Computed values

TaTiWC3 (I4mm) by PET-OMAD-S (machine-learned potential) => shear modulus (Hill average) 159.3 GPa, Young's modulus (Hill average) 405.9 GPa, elastic constant C11 517.8 GPa, elastic constant C12 257.8 GPa, elastic constant C13 137.3 GPa, elastic constant C33 590.3 GPa
PtAg (P4/mmm), on the lattice of PtZn by DFT-r2SCAN => elastic constant C44 173.5 GPa, Drude plasma energy (mean over directions) 7.447 eV, Drude plasma energy (in the basal plane) 7.514 eV, Drude plasma energy (along c) 7.309 eV, resistivity times mean free path, ρλ (mean over directions) 7.897 10⁻¹⁶ Ω m², resistivity times mean free path, ρλ (in the basal plane) 7.244 10⁻¹⁶ Ω m²